DFT results

Bi1 O6 V3 in No. 19 by r²SCAN+U+rVV10 => net magnetization 0.00 μ_B/atom